DFT results

ruthenium monoaluminide (RuAl) (No. 221), Si in solid solution, rich conditions defined by equilibrium with the elemental solids or by vacancy formation energies falling to zero, other intermetallic or compound phases disregarded by PBEsol on r2SCAN geometries (remark: the same calculation in r2SCAN missed its lab check; this route is in doubt) → equilibrium activation energy Q for diffusion via Ru vacancies in the Ru-rich limit, measured from its lowest-energy site 5.16 eV, equilibrium Ea for Al-vacancy-assisted diffusion from the ground-state site, Ru-rich 5.68 eV, equilibrium Ea for Ru-vacancy-assisted diffusion from the ground-state site, Al-rich 1.46 eV, equilibrium activation energy Q for diffusion via Al vacancies in the Al-rich limit, measured from its lowest-energy site 6.98 eV
TiRu (No. 221), W in solid solution, rich conditions defined by equilibrium with the elemental solids or by vacancy formation energies falling to zero, other intermetallic or compound phases disregarded by PBEsol on r2SCAN geometries (remark: the same calculation in r2SCAN missed its lab check; this route is in doubt) → equilibrium activation energy Q for diffusion via Ru vacancies in the Ru-rich limit, measured from its lowest-energy site 8.05 eV, equilibrium Ea for Ru-vacancy-assisted diffusion from the ground-state site, Ti-rich 5.49 eV